1. ordered Ba0.5Sr0.5HBr2 in Pm, No. 6: DFT (r2SCAN) Hill-averaged shear modulus GH 9.81 GPa, E_Hill 25.46 GPa, mixing enthalpy with respect to Pm BaHBr2 and Pm SrHBr2 -1.029 meV/atom, νH 0.298, longitudinal sound velocity vl (polycrystalline) 2.924 km s⁻¹, vt (polycrystal) 1.569 km s⁻¹
2. K2SSr2Te2 in Immm, No. 71: PET-MAD-S 1.6 (machine-learned potential) Hill-averaged shear modulus GH 11.85 GPa, E_Hill 30.59 GPa, highest Γ-point phonon frequency of the simulation cell 263.3 1/cm, νH 0.290, longitudinal sound velocity vl (polycrystalline) 3.380 km s⁻¹, vt (polycrystal) 1.837 km s⁻¹
3. Ta5Nb2 in I4/mmm: SevenNet-l3i5 (machine-learned potential) Hill-averaged shear modulus GH 17.33 GPa, E_Hill 50.46 GPa, elastic stiffness coefficient c11 232.7 GPa, elastic stiffness coefficient c12 170.4 GPa, elastic stiffness coefficient c13 170.6 GPa, elastic stiffness coefficient c33 236.7 GPa
4. MgNi5 in Cmmm, No. 65: EAM (force field) Hill-averaged shear modulus GH 30.68 GPa, E_Hill 84.83 GPa, νH 0.382, longitudinal sound velocity vl (polycrystalline) 4.920 km s⁻¹, vt (polycrystal) 2.147 km s⁻¹, θD from elastic constants 305.4 K
5. ordered Sn0.5Ge0.25Si0.25 in I212121, No. 24: DFT (PBEsol) Hill-averaged shear modulus GH 33.18 GPa, E_Hill 83.20 GPa, νH 0.254, Vickers hardness HV from an empirical formula 5.011 GPa
6. H2HfTe in R3m, No. 160: DFT (PBEsol) Hill-averaged shear modulus GH 66.15 GPa, E_Hill 162.2 GPa, elastic stiffness coefficient c11 213.7 GPa, elastic stiffness coefficient c12 51.22 GPa, elastic stiffness coefficient c13 34.58 GPa, elastic stiffness coefficient c33 218.8 GPa
7. ordered Cd0.8Hg0.2Se0.2Te0.8 in Cm, No. 8: Stillinger-Weber (force field) Hill-averaged shear modulus GH 20.22 GPa, E_Hill 52.70 GPa, νH 0.303, longitudinal sound velocity vl (polycrystalline) 3.366 km s⁻¹, vt (polycrystal) 1.790 km s⁻¹, θD from elastic constants 186.4 K
8. AlAs2Zr6 in P-62m, No. 189: PET-OMat-S (machine-learned potential) Hill-averaged shear modulus GH 51.48 GPa, E_Hill 134.1 GPa, elastic stiffness coefficient c11 186.5 GPa, elastic stiffness coefficient c12 90.16 GPa, elastic stiffness coefficient c13 82.57 GPa, elastic stiffness coefficient c33 145.7 GPa
9. MgHf2O5 in Cmcm: SevenNet-0 (machine-learned potential) Hill-averaged shear modulus GH 59.15 GPa, E_Hill 155.6 GPa, highest Γ-point phonon frequency of the simulation cell 689.1 1/cm, νH 0.316, longitudinal sound velocity vl (polycrystalline) 5.565 km s⁻¹, vt (polycrystal) 2.888 km s⁻¹
10. AsHfRh in Pnma, No. 62: DFT (PBEsol) Hill-averaged shear modulus GH 91.06 GPa, E_Hill 237.4 GPa, νH 0.304, longitudinal sound velocity vl (polycrystalline) 5.101 km s⁻¹, vt (polycrystal) 2.708 km s⁻¹, θD from elastic constants 358.4 K
11. PbSeTeZn in P3m1, No. 156: rVV10 Hill-averaged shear modulus GH 10.36 GPa, E_Hill 27.44 GPa, elastic stiffness coefficient c11 58.71 GPa, elastic stiffness coefficient c12 25.06 GPa, elastic stiffness coefficient c13 13.72 GPa, elastic stiffness coefficient c33 29.67 GPa
12. Au3LaSr in Cmcm, No. 63: PET-MAD-S 1.6 (machine-learned potential) Hill-averaged shear modulus GH 19.69 GPa, E_Hill 52.92 GPa, νH 0.344, longitudinal sound velocity vl (polycrystalline) 2.859 km s⁻¹, vt (polycrystal) 1.394 km s⁻¹, θD from elastic constants 155.8 K
13. FeNi3Pd in P-1, No. 2: EAM (force field) Hill-averaged shear modulus GH 50.17 GPa, E_Hill 135.1 GPa, νH 0.347, longitudinal sound velocity vl (polycrystalline) 4.772 km s⁻¹, vt (polycrystal) 2.310 km s⁻¹, θD from elastic constants 338.1 K
14. ordered Mg2.5Cd0.5Ga in Amm2, No. 38: PET-OMat-S (machine-learned potential) Hill-averaged shear modulus GH 15.54 GPa, E_Hill 41.58 GPa, highest Γ-point phonon frequency of the simulation cell 260.6 1/cm, νH 0.338, longitudinal sound velocity vl (polycrystalline) 4.141 km s⁻¹, vt (polycrystal) 2.049 km s⁻¹
15. Au6Ba2PdSi in R-3m, No. 166: SevenNet-l3i5 (machine-learned potential) Hill-averaged shear modulus GH 14.97 GPa, E_Hill 41.86 GPa, elastic stiffness coefficient c11 90.58 GPa, elastic stiffness coefficient c12 55.14 GPa, elastic stiffness coefficient c13 59.59 GPa, elastic stiffness coefficient c33 84.02 GPa
16. InAl2Ga3Se5S in Cm: PET-OMAD-S+D3(BJ) (machine-learned potential) Hill-averaged shear modulus GH 21.51 GPa, E_Hill 54.17 GPa, highest Γ-point phonon frequency of the simulation cell 391.3 1/cm, mixing enthalpy with respect to Cm InGa5Se5S and Cm InAl5Se5S -6.848 meV/atom, νH 0.260